First-principles data

## Ca3CoO5 (No. 130)
r2SCAN+U results
atomic volume: 14 A^3/atom